{"compound": "tetragonal B7NP6", "space_group": "I-4m2", "method": "GFN1-xTB (tight binding)", "elastic tensor component C13 [GPa]": 102.2, "elastic tensor component C33 [GPa]": 330.6, "elastic tensor component C44 [GPa]": 134.1, "polycrystalline Poisson's ratio ν (Hill average)": 0.202, "Vickers hardness H_V from an empirical formula [GPa]": 19.81, "polycrystalline longitudinal elastic wave velocity v_l [km s⁻¹]": 10.90}
{"compound": "trigonal Pt3SeS3Te2", "space_group": "P3m1", "system": "ordered P3m1 structure with 33% unlike-atom pairs", "method": "HSE06+D3(BJ)", "calculated band gap [eV]": 0.00}
{"compound": "tetragonal CuAuInAlTe4", "space_group": "I-4", "system": "+1.6% biaxial strain parallel to (110), zero out-of-plane strain", "method": "HISS", "calculated band gap [eV]": 1.03}
{"compound": "orthorhombic MnCo4Al2Cd", "space_group": "Pmmm", "method": "PBEsol", "remark": "without LO-TO splitting", "maximum zone-center phonon frequency (no LO-TO splitting) [cm^-1]": 346}